Calculated properties

Crystal & Space group & System & Functional & Remark & Result \\
\hline
monoclinic HfO$_{2}$ & P2$_{1}$/c & F interstitial defect adjacent to a Zr dopant on a Hf site ($\mathrm{F_{i}}$–$\mathrm{Zr_{Hf}}$), charge -1, atom: O with 2 Hf at 2.06 to 2.12 Å, 1 Zr at 2.10 Å, 1 F at 2.26 Å and 2 O at 2.46 to 2.65 Å, 2.1 Å from the defect & HSE06 ΔSCF on r²SCAN geometries & such values missed their lab check & core-level O 1s binding-energy shift (relative to the same site in the perfect crystal) -0.61 eV; core-level O 1s binding-energy shift (relative to the mean over O's sites in the perfect crystal) -0.87 eV \\
SiH2(NHtBu)2 adsorbed on a free monolayer of WSe2 & - & non-dissociative adsorption, θ = 0.66 nm⁻² & RPBE-D3//r²SCAN+rVV10 & not checked against measurements & adsorption energy (negative if bound) -0.77 eV \\
gaseous Nb(iPr)Cl4 & - & name: tetrachloro(isopropyl)niobium & ωB97X-D3(BJ) & - & zero-point energy 2.703 eV \\
bare hexagonal La$_{2}$O$_{3}$(0001) & - & ordered monolayer of the carboxylic acid C5H10O2 (R-COOH → RCOO* + H*, R = butyl, H* on a surface anion), grafting density 4.99 molecules/nm², 2 per simulation cell & r²SCAN+rVV10 on rev-vdW-DF2 geometries & not checked against measurements; includes a rearrangement of the surface & reaction energy per molecule (from the uncoated surface and the gas, negative if favourable) -2.31 eV \\
Si & Fd-3m & C substituting for Si at the vacancy-type Frank partial dislocation, Burgers vector 1/3⟨111⟩, line along ⟨110⟩, fault plane (111), core structure: 5/7 ring, with every atom fourfold, one defect per 15.4 Å of line & DFT-r2SCAN & - & distance from C to its nearest atom (at the core, charge 0) 1.92 Å; Löwdin charge of C (at the core, charge 0) -0.85 e; distance of its best site from the core's centre (charge 0) 3.3 Å; excess Voronoi volume of its best site in the clean core (charge 0) -10.0 % \\
amorphous InZnO_x (In/Zn = 2/1) & - & Zn atom (bonded to 4 O; 3.51 Å from the defect) at an O vacancy holding one H (charge -1; as H on metal; the missing O was bonded to 3 In; nearest metals In at 1.7 Å, In at 1.9 Å, In at 2.2 Å, In at 3.3 Å and In at 3.7 Å) & HSE06 on r²SCAN geometries & such values missed their lab check; a learned potential made the glass; it may ionize in a larger cell; metals trap two of the electrons, and in HSE06 such forms are almost never as stable as charge +1 & quadrupole coupling C_Q of ⁶⁷Zn 19.8 MHz \\
VN & P-6m2 & Nb on V's site & optB86b-vdW on r²SCAN geometries & not checked against measurements & solution energy (against bulk Nb and bulk V) 0.65 eV \\
aqueous [VO(C$_{2}$H$_{4}$NO$_{2}$)(H$_{2}$O)$_{3}$]⁺ ion & - & distorted octahedral, doublet, ligand bound by 1 amine N and 1 carboxyl O; ligand, in any protonation state: glycinate & ωB97M-V/SMD//B3LYP-D4 with no outer waters & - & Wiberg bond order from V to the ligand's carboxyl O 0.49; Wiberg bond order from V to the ligand's amine N 0.41; Wiberg bond order from V to oxo 2.10; lowest Wiberg bond order from V to water 0.15; highest Wiberg bond order from V to water 0.30 \\
hydrogenated amorphous silicon (a-Si:H) containing 10% hydrogen (H$_{12}$Si$_{108}$ supercell) & - & one Ar atom, at one cell's bottleneck, in a ring of 11 Si atoms, centred 2.18 Å from the nearest atom of the undisturbed glass, closest contact Ar to Si 2.61 Å, at the transition state & r²SCAN+rVV10 & a learned potential made the glass & Bader charge of Ar -0.17 e; largest displacement of an atom of the glass 0.62 Å; strain energy of the glass 1.51 eV \\
c-BN & - & Ni dopant on a B site (NiB), charge -1, spin 1, about Cs symmetry, nucleus: B with 4 N at 1.50 to 1.59 Å, 2.54 Å from the atom with the most spin, mean of 2 alike & DFT-HSE06 & in a test radical the isotropic part was over 25% off the all-electron value & isotropic ¹¹B hyperfine coupling a 3.03 MHz; axial ¹¹B hyperfine coupling b (A∥ = a + 2b) 1.26 MHz \\
β-Si3N4(0001) with 6.0 NH2 and 6.0 NH per nm² & - & etch step (*N)2(*NH)SiF + HF(g) + iPrOH(g) → (*N)2SiF2···*NH2 + CH3(CH(CH3)(OH))(g) (HF adding across the Si-N back bond (to *NH), with iPrOH as the proton's relay), 1.50 nm² cell & rev-vdW-DF2//r²SCAN+rVV10 & r2SCAN+rVV10 missed its lab check on barriers & activation barrier (from the adsorbed state) 1.23 eV; transition-state energy (relative to the separated reactants) -0.06 eV; reverse barrier (from the adsorbed products) 0.42 eV; overall barrier (largest rise from any state to a later one, desorption included) 1.47 eV \\
interstitial P in amorphous Ta$_{2}$N & - & relaxed from the largest voids, site-averaged & RPBE on r²SCAN geometries & the same calculation in r2SCAN missed its lab check; a learned potential made the glass; the glass settled further at some sites; other atoms move most in some hops; an estimate, as the glass settled further at some sites; single hops understate the barrier to diffusion & solution energy at the easiest hop's saddle (against bulk P) 0.29 eV \\
Si-H oxidation in SiF$_{3}$-H by H$_{2}$O$_{2}$ with F⁻ in water & - & nonconcerted oxidation, 3 additional explicit H₂O, 1 M preformed etchant complex & DLPNO-CCSD(T)/CBS//B3LYP-D4 plus ωB97M-V/SMD solvation & this method missed its lab check; the change with temperature is unreliable & log10 of the Eyring rate per bond in s⁻¹ (80 °C, 1 mol/L of preassociated etchant) 0.5 \\
GeH$_{4}$ adsorption complex on hydroxylated wz-ZnO(10-10) (3.0 terminal OH/nm², 3.0 bridging OH/nm², 3.0 H$_{2}$O/nm²) & - & non-dissociative adsorption, θ = 0.75 nm⁻² & RPBE-D3//r²SCAN+rVV10 & not checked against measurements & adsorption energy (negative if bound) -0.33 eV \\
ZnSe & - & N dopant on a Se site adjacent to an Al dopant on a Zn site (NSe–AlZn), charge 0, atom: N with 1 Al at 1.85 Å and 3 Zn at 2.02 Å, part of the defect & r²SCAN ΔSCF & such values missed their lab check & core-level N 1s binding-energy shift (relative to N on Se's site at charge -1) 0.75 eV; initial-state part of the N 1s shift (relative to N on Se's site at charge -1) 0.61 eV; final-state (screening) part of the N 1s shift (relative to N on Se's site at charge -1) 0.14 eV \\
orthorhombic (Pca2_1) Hf$_{0.5}$Zr$_{0.5}$O$_{2}$(001) ferroelectric capacitor with Ta-terminated TaN(111) electrodes at zero bias & - & 8 cation planes thick, ordered alloy, rock-salt TaN strained to fit the film, abrupt single-domain model, polarization counted from cubic fluorite, with 1 O added for each outermost cation at its top interface, polarized toward the top interface & r²SCAN+rVV10 & not checked against measurements; an electrode reconstructed & out-of-plane polarization in the film's middle as a share of the bulk's 92 % \\